Task: estimate the harmonic transition-state theory on RPBE//rev-vdW-DF2 result for c-[C(C(CH3)2)CHCHC(CH3)(O)CHCH]* → c-[C(C(CH2)(CH3))CHCHC(CH3)(O)CHCH]* + H* on Ru(10-11).
Answer: lg(k_fwd/s⁻¹) at 200 °C 9.1, lg(k_fwd/s⁻¹) at 300 °C 9.8, lg(k_fwd/s⁻¹) at 400 °C 10.3 and log10 of the reverse rate constant in s⁻¹ at 300 °C, per site at unit coverages 5.5